{"formula": "SiGe", "sg": "Pmma", "case": "(010)-plane biaxial strain: -1%", "xc": "rSCAN", "elastic strain energy [meV/atom]": 2.712, "half-trace of the in-plane stress tensor (compression negative) [GPa]": -2.032}
{"formula": "SnSiO4", "sg": "P-3m1", "xc": "DFT-r2SCAN", "effective mass of electrons [m₀]": 0.47}
{"formula": "VCl", "sg": "Fm-3m", "xc": "HSEsol", "remark": "not the ground state", "largest on-site spin moment [μB]": 3.247}
{"formula": "In2AlP3", "sg": "I-4m2", "case": "on the lattice of In2AlAs3", "xc": "PBE0@PBE", "theoretical band-gap energy [eV]": 1.93}